Calculated properties

amorphous InGaZnO4 (a-InGaZnO4), O atom (bonded to 1 In, 1 Ga and 2 Zn; 3.06 Å from the defect) at an O vacancy (charge 0; the missing O was bonded to 1 Ga and 2 Zn; nearest metals Ga at 1.5 Å, Zn at 1.5 Å, Zn at 2.2 Å, Ga at 3.2 Å and Ga at 3.6 Å) / HSE06 on r2SCAN geometries (remark: such values missed their lab check; a learned potential made the glass) / ¹⁷O NMR quadrupolar coupling parameter C_Q -2.80 MHz
a-InGaZnO (In:Ga:Zn = 2:1:1), O atom (bonded to 3 In and 1 Zn; 3.38 Å from the defect) at interstitial H (charge -1; as a hydroxyl; nearest metals Zn at 2.5 Å, Ga at 2.8 Å, In at 2.8 Å, In at 3.0 Å and In at 3.0 Å) / HSE06 on r2SCAN geometries (remark: such values missed their lab check; a learned potential made the glass; it may ionize in a larger cell; metals trap two of the electrons, and in HSE06 such forms are almost never as stable as charge +1) / ¹⁷O NMR quadrupolar coupling parameter C_Q -2.62 MHz
amorphous In-Ga-O with In:Ga = 1:1, O atom (bonded to 2 In and 1 Ga at 1.86 to 2.22 Å), non-defective cell, melt-quench realization 4 / r2SCAN with semicore states (remark: such values missed their lab check; a learned potential made the glass) / ¹⁷O NMR quadrupolar coupling parameter C_Q 2.90 MHz